According to RPBE//r2SCAN+rVV10, the reaction SiCl2(g) + Cl* → SiCl3* (insertion in a surface bond) at a surface Si atom on chlorine-covered silicon (001) 2×1 surface (2.36 nm² cell) (remark: not checked against measurements) has a binding energy before reaction (negative if bound) of 0.15 eV and an E<sub>rxn</sub> (product vs. separated reactants) of -0.27 eV. At the r2SCAN+rVV10 level, Ni single atom on defective free-standing 1H-MoS<sub>2</sub> monolayer with a seven-atom vacancy (1 Mo + its 6 S neighbours) (remark: not checked against measurements; the empty opening is metastable; the atom falls into the opening, which then holds it; a hop in from further out wasn't calculated; leaving the opening costs more) shows a permeation barrier across the sheet, referenced to the landing site of 0.00 eV. At the PBE0-D3(BJ) level, the gas-phase reaction SnMe3(iBu) → SnHMe3 + Me2C=CH2 (remark: not checked against measurements) shows a ΔH_298K for the reaction of 96.2 kJ/mol and an entropy of reaction, ΔS<sub>rxn</sub> (T = 298 K, P = 1 bar) of 159 J/(mol K). According to LAK on r2SCAN geometries, an In atom (bonded to 5 O; to 6 O without the defect; 2.48 Å from the defect) at an O vacancy holding one H (charge -1; as H on metal; the missing O was bonded to 1 In, 2 Ga and 1 Zn; nearest metals Zn at 1.8 Å, Ga at 2.2 Å, Ga at 2.4 Å, In at 2.5 Å and Ga at 2.9 Å) in a-InGaZnO<sub>4</sub> (remark: such values missed their lab check, which had only other elements; a learned potential made the glass; it may ionize in a larger cell; metals trap two of the electrons, and in HSE06 such forms are almost never as stable as charge +1; includes a lasting rearrangement of the glass) has a ¹¹⁵In NMR quadrupolar coupling parameter C_Q of 330 MHz. At the harmonic transition-state theory on optB88-vdW//rev-vdW-DF2 level, the reaction RuCp2* → Ru(cyclo[CCHCHCHCH])(Cp)* + H* on Ru(10-11) (remark: the same calculation in rev-vdW-DF2 missed its lab check on barriers) shows a log10 of the forward rate constant in s⁻¹ at 200 °C of 9.6, a log10 of the forward rate constant in s⁻¹ at 300 °C of 10.2, a log10 of the forward rate constant in s⁻¹ at 400 °C of 10.6, a log10 of the reverse rate constant in s⁻¹ at 300 °C, per site at unit coverages of -16.1 and a log10 of the reaction probability per incident gas molecule at 300 °C of 0.0. At the ωB97M-V//r2SCAN+rVV10 with a CCSD(T) cluster correction level, the reaction GeH3* → GeH* + H2(g) (elimination from an adsorbed fragment; the group's H leaves with one of its own H atoms) at the two atoms of one dimer (Ge-GeH3 and Ge-H) on otherwise hydrogen-covered silicon (001)-(2×1) surface (2.36 nm² cell) (remark: not checked against measurements) shows a ΔE<sub>rxn</sub> (separated products) of 1.44 eV, a reaction energy ΔE before by-product desorption, products adsorbed of 1.41 eV and a ΔE<sub>des</sub> of the gaseous product of 0.02 eV. At the RPBE//rev-vdW-DF2 level, HI* → H* + I* on Al/Co-terminated CoAl(110) (remark: not checked against measurements) shows a reaction energy for separately adsorbed reactants and products of -2.12 eV. According to transition-state theory with Eckart tunneling on ωB97M-V//ωB97X-D3(BJ), the gas-phase oxidative addition CuCp + Si2H6 → Cu(SiH3)2Cp (remark: this method missed its lab check on rates; in ωB97M-V at 300 °C it's limited by collisions, so only an upper bound; overstated, as the saddle lies below the reactants; may be far slower at low pressure) has a common logarithm of the limiting high-pressure reaction probability per collision at 100 °C of 0.0, a common logarithm of the limiting high-pressure reaction probability per collision at 200 °C of 0.0, a common logarithm of the limiting high-pressure reaction probability per collision at 300 °C of 0.0 and a common logarithm of the limiting high-pressure reaction probability per collision at 400 °C of 0.0. According to ωB97X-D3(BJ), the reactant complex of the gas-phase protolysis TaF5 + (CH3)2NNH2 → Ta(CH3N(CH3)NH)F4 + HF (singlet) has a H–F distance (bond formed in the reaction) of 2.24 Å and a bond order (Mayer) of the H–F bond formed on going from reactants to products of 0.00. According to r2SCAN+rVV10, dual cation-doped m-ZrO<sub>2</sub> (P21/c) with Al on 3.12% and Gd on 3.12% of cation sites and charge-compensating vacancies on 1.56% of O sites (stress-free, one quasi-random Zr30AlGdO63 cell) (remark: not checked against measurements) has an energy difference from the polar Pca2_1 phase, E − E(Pca2_1) of -31.9 meV per formula unit. At the HSE06 on r2SCAN geometries level, a Zn atom (bonded to 4 O; 3.50 Å from the defect) at an O vacancy holding one H (charge +1; as H on metal; the missing O was bonded to 2 In and 2 Zn; nearest metals Zn at 1.8 Å, Zn at 1.9 Å, In at 2.2 Å, In at 2.6 Å and Ga at 3.4 Å) in In-Ga-Zn oxide (amorphous, 2:1:2 metal atomic ratio) (remark: such values missed their lab check; a learned potential made the glass) shows a ⁶⁷Zn C_Q of 17.4 MHz. According to r2SCAN, the Ti-terminated rock-salt TiN(111) / C11b MoSi2(110) junction (listed from the bottom up, matched at 7:3 surface cells, strained by up to 0.6%, each crystal's close-packed rows turned from the last one's by 19°) (remark: this method missed its lab check; an idealized interface) has a work of adhesion between TiN (bottom) and MoSi<sub>2</sub> (top) of 4.35 J m⁻².